Calculated properties

Crystal	System	Functional	Remark	Result
HfF4(-111)	reaction Hf* + F* + Al(CH3)3(g) → Hf(CH3)* + AlF(CH3)2(g) at a top Hf atom (originally bonded to 6 F), 1.78 nm² cell	r²SCAN+rVV10	not checked against measurements	reaction energy of the ligand's uptake 0.26 eV
low-cristobalite SiO2(101) surface with 4.9 F per 100 Å²	etch step (*O)2SiF2 + CF3(g) → (*O)SiF2• + *OCF3 (CF3• breaking the Si-O back bond, from the O side; once the site has reacted with 1 HF), 1.63 nm² cell	r²SCAN+rVV10	-	calculated gap of the thin slab with its surface states (before the step) 6.99 eV